Simulation summary

La2MnRh3Ge4 [P-4m2] / DFT-r2SCAN / mean Bader basin volume V_Bader of La 21.1 Å3 / mean Bader basin volume V_Bader of Mn 14.1 Å3 / mean Bader basin volume V_Bader of Rh 20.5 Å3 / mean Bader basin volume V_Bader of Ge 17.9 Å3
Rb2CaCd2S4 [C2/m] / r²SCAN+rVV10 / mean Bader basin volume V_Bader of Rb 28.0 Å3 / mean Bader basin volume V_Bader of Ca 13.6 Å3 / mean Bader basin volume V_Bader of Cd 19.1 Å3 / mean Bader basin volume V_Bader of S 33.3 Å3
Ca8B3N8 [C2/m] / DFT-r2SCAN / mean Bader basin volume V_Bader of Ca 13.8 Å3 / mean Bader basin volume V_Bader of B 3.6 Å3 / mean Bader basin volume V_Bader of N 18.9 Å3
ordered Hf0.5Zr2.5Zn2 [P4/mmm] / DFT-r2SCAN / mean Bader basin volume V_Bader of Hf 22.8 Å3 / mean Bader basin volume V_Bader of Zr 18.1 Å3 / mean Bader basin volume V_Bader of Zn 20.1 Å3
Ta4Cu2N [Fd-3m] / DFT-r2SCAN / mean Bader basin volume V_Bader of Ta 15.1 Å3 / mean Bader basin volume V_Bader of Cu 13.8 Å3 / mean Bader basin volume V_Bader of N 10.1 Å3
NbNiIn [I4mm] / DFT-r2SCAN / mean Bader basin volume V_Bader of Nb 15.8 Å3 / mean Bader basin volume V_Bader of Ni 14.2 Å3 / mean Bader basin volume V_Bader of In 18.7 Å3
C32H24Br4N8O10Zn [P-1] / r²SCAN+rVV10 / mean Bader basin volume V_Bader of Zn 9.0 Å3 / mean Bader basin volume V_Bader of C 9.2 Å3 / mean Bader basin volume V_Bader of O 16.5 Å3 / mean Bader basin volume V_Bader of N 14.1 Å3 / mean Bader basin volume V_Bader of H 4.6 Å3 / mean Bader basin volume V_Bader of Br 33.5 Å3
CaYZnAl [P4mm] / DFT-r2SCAN / mean Bader basin volume V_Bader of Ca 15.2 Å3 / mean Bader basin volume V_Bader of Y 17.9 Å3 / mean Bader basin volume V_Bader of Zn 29.5 Å3 / mean Bader basin volume V_Bader of Al 33.6 Å3
BaGeOF4 [Pbcm] / DFT-r2SCAN / mean Bader basin volume V_Bader of Ba 23.0 Å3 / mean Bader basin volume V_Bader of Ge 5.7 Å3 / mean Bader basin volume V_Bader of O 12.9 Å3 / mean Bader basin volume V_Bader of F 13.2 Å3
MgPd7 [Fm-3m] / DFT-r2SCAN / mean Bader basin volume V_Bader of Mg 5.3 Å3 / mean Bader basin volume V_Bader of Pd 16.4 Å3
Ta3V8Mo [P3m1] / DFT-r2SCAN / mean Bader basin volume V_Bader of Ta 17.7 Å3 / mean Bader basin volume V_Bader of V 13.0 Å3 / mean Bader basin volume V_Bader of Mo 19.3 Å3
ordered Ba0.5Sr1.5In [Pmc2_1] / DFT-r2SCAN / mean Bader basin volume V_Bader of Ba 35.5 Å3 / mean Bader basin volume V_Bader of Sr 26.0 Å3 / mean Bader basin volume V_Bader of In 66.5 Å3
ordered Hf0.5Ti0.5RhSb [Pm] / DFT-r2SCAN / mean Bader basin volume V_Bader of Hf 14.5 Å3 / mean Bader basin volume V_Bader of Ti 11.3 Å3 / mean Bader basin volume V_Bader of Rh 21.6 Å3 / mean Bader basin volume V_Bader of Sb 24.7 Å3
Ni3VSe2S2 [Cmm2] / DFT-r2SCAN / mean Bader basin volume V_Bader of Ni 13.3 Å3 / mean Bader basin volume V_Bader of V 9.4 Å3 / mean Bader basin volume V_Bader of Se 27.2 Å3 / mean Bader basin volume V_Bader of S 24.0 Å3
C17H11Cl6NO4 [P-1] / r²SCAN+rVV10 / mean Bader basin volume V_Bader of C 8.0 Å3 / mean Bader basin volume V_Bader of H 6.4 Å3 / mean Bader basin volume V_Bader of O 15.8 Å3 / mean Bader basin volume V_Bader of N 11.2 Å3 / mean Bader basin volume V_Bader of Cl 29.7 Å3
NiCoVS4 [Imma] / DFT-r2SCAN / mean Bader basin volume V_Bader of Ni 12.3 Å3 / mean Bader basin volume V_Bader of Co 9.4 Å3 / mean Bader basin volume V_Bader of V 9.0 Å3 / mean Bader basin volume V_Bader of S 19.4 Å3
Ti2TaRh [P4/mmm] / DFT-r2SCAN / mean Bader basin volume V_Bader of Ti 10.5 Å3 / mean Bader basin volume V_Bader of Ta 22.0 Å3 / mean Bader basin volume V_Bader of Rh 20.9 Å3
Pd5Ag4Zn [P4/mmm] / DFT-r2SCAN / mean Bader basin volume V_Bader of Pd 16.5 Å3 / mean Bader basin volume V_Bader of Ag 15.8 Å3 / mean Bader basin volume V_Bader of Zn 10.6 Å3
Y4Se2S [R-3m] / r²SCAN+rVV10 / mean Bader basin volume V_Bader of Y 21.2 Å3 / mean Bader basin volume V_Bader of Se 30.7 Å3 / mean Bader basin volume V_Bader of S 26.7 Å3
Y4GaTeSe2 [P2/m] / r²SCAN+rVV10 / mean Bader basin volume V_Bader of Y 16.6 Å3 / mean Bader basin volume V_Bader of Ga 34.6 Å3 / mean Bader basin volume V_Bader of Te 38.2 Å3 / mean Bader basin volume V_Bader of Se 32.9 Å3
ordered Cs1.5Rb0.5KAs [P3m1] / r²SCAN+rVV10 / mean Bader basin volume V_Bader of Cs 43.2 Å3 / mean Bader basin volume V_Bader of Rb 33.5 Å3 / mean Bader basin volume V_Bader of K 26.6 Å3 / mean Bader basin volume V_Bader of As 59.1 Å3
C7H9N3O4 [P-1] / r²SCAN+rVV10 / mean Bader basin volume V_Bader of C 8.8 Å3 / mean Bader basin volume V_Bader of H 4.0 Å3 / mean Bader basin volume V_Bader of O 16.1 Å3 / mean Bader basin volume V_Bader of N 13.2 Å3
Sr3In2Sn3 [Cmcm] / DFT-r2SCAN / mean Bader basin volume V_Bader of Sr 22.3 Å3 / mean Bader basin volume V_Bader of In 31.6 Å3 / mean Bader basin volume V_Bader of Sn 41.4 Å3
Y2CuZn2 [Immm] / DFT-r2SCAN / mean Bader basin volume V_Bader of Y 18.0 Å3 / mean Bader basin volume V_Bader of Cu 21.9 Å3 / mean Bader basin volume V_Bader of Zn 21.9 Å3